Formula	System	Theory	Mean BEC of Hf [e]	Mean BEC of Zr [e]	Mean BEC of O [e]
polar o-phase (Pca21) Hf0.25Zr0.75O2 containing uncompensated O vacancies at a site concentration of 6.25%	zero stress, one Zr24Hf8O60 special quasirandom structure (SQS)	r²SCAN+rVV10	5.49	5.05	-2.75